Simulation summary

Crystal  System  Method  Remark  Isotropic hyperfine coupling constant of ¹⁷⁷Hf [MHz]  Axial hyperfine constant b of hafnium-177 with A∥ = a + 2b [MHz]
baddeleyite-type HfO2  Ta-for-Hf substitution (Ta_Hf), charge -1, spin 1, about C1 symmetry, nucleus: Hf with 7 O at 2.04 to 2.26 Å, 3.39 Å from the atom with the most spin  PBEsol on HSE06 geometries  hardly checked against measurements for such a metal; the isotropic part lacks core polarization  7.42  -0.26